DFT-PBEsol run on Sr-Ir-Pd compound Sr4IrPd [#15], (0 0 1) slab, film 12.8 angstroms in thickness finished: density of states within about 0.2 eV of the Fermi level = 0.550 states/eV per atom
DFT-HSE06 run on Sc2SiO5 [#141], neutral missing O atom (VO) (4-fold site), simulation box of 32 atoms (remark: doubtful) finished: net spin moment of the cell = 0.250 μB, largest spin moment on one atom = 0.019 μB